Q: What does r²SCAN give for MgHfZrPd in P4mm, No. 99?
A: The Mg–Pd nearest-neighbor distance is 2.79 Å, the Hf–Pd nearest-neighbor distance is 2.81 Å and the Hf–Zr nearest-neighbor distance is 3.09 Å.

Task: estimate the r²SCAN result for Sr3Ce2ThN6 in C2/m, No. 12.
Answer: Ce–N nearest-neighbor distance 2.45 Å, Th–N nearest-neighbor distance 2.48 Å and Sr–N nearest-neighbor distance 2.71 Å

Q: What does r²SCAN give for Ca2MgZn4Si3 in P-4m2, No. 115?
A: The Zn–Si nearest-neighbor distance is 2.39 Å, the Mg–Zn nearest-neighbor distance is 2.60 Å and the Ca–Si nearest-neighbor distance is 3.12 Å.

Q: What does r2SCAN+rVV10 give for Rb4SnO3 in Cc, No. 9?
A: The Sn–O nearest-neighbor distance is 2.03 Å and the Rb–O nearest-neighbor distance is 2.72 Å.

Task: estimate the r²SCAN result for MgZrS3 in P21/m, No. 11.
Answer: Mg–S nearest-neighbor distance 2.48 Å and Zr–S nearest-neighbor distance 2.48 Å

Task: estimate the r²SCAN result for SrCa3Ir in C2/m, No. 12.
Answer: Ca–Ir nearest-neighbor distance 2.80 Å and Sr–Ir nearest-neighbor distance 2.94 Å

Task: estimate the r²SCAN result for CaYIr in C2/m, No. 12.
Answer: distance between nearest iridium atoms 2.67 Å, Y–Ir nearest-neighbor distance 2.78 Å and Ca–Ir nearest-neighbor distance 2.98 Å

Q: What does r2SCAN+rVV10 give for CsNpAu2Sb2 in P-3m1, No. 164?
A: The Au–Sb nearest-neighbor distance is 2.72 Å, the Np–Au nearest-neighbor distance is 3.20 Å and the Cs–Sb nearest-neighbor distance is 3.88 Å.

Task: estimate the r2SCAN+U result for iron(III) niobate in Pnc2, No. 30.
Answer: Nb–O nearest-neighbor distance 1.88 Å and Fe–O nearest-neighbor distance 2.00 Å

Q: What does r2SCAN+rVV10 give for Ca2AsAt in R-3m, No. 166?
A: The Ca–As nearest-neighbor distance is 2.91 Å and the Ca–At nearest-neighbor distance is 3.46 Å.

Task: estimate the r²SCAN result for Sr3Zn2In4 in C2/m, No. 12.
Answer: Zn–In nearest-neighbor distance 2.72 Å, Sr–Zn nearest-neighbor distance 3.41 Å and Sr–In nearest-neighbor distance 3.42 Å

Q: What does r²SCAN give for Rh5Zn2SiB2 in P4/mbm, No. 127?
A: The Rh–B nearest-neighbor distance is 2.14 Å, the Rh–Si nearest-neighbor distance is 2.48 Å and the Zn–B nearest-neighbor distance is 2.60 Å.